At the PBEsol ΔSCF on r²SCAN+rVV10 geometries level, a C atom (in C12H15HfO; bonded to 3 C and Hf; one of 2 alike) of the adsorbed product of the step O-Hf(MeCp)2(OMe)* + H2O → O-Hf(MeCp)2(OH)* + MeOH (earlier: Hf(MeCp)2Me(OMe) binds at O-H and loses Me as CH4) on α-cristobalite SiO2(101) with 4.9 single silanols per nm² (coverage 0.61 per nm²) (remark: its lab check passed, but had no case like this; the product may have lower forms) shows a C 1s core ionization energy (relative to the vacuum level of the surface with no adsorbate, calibrated using one experimental peak) of 290.58 eV.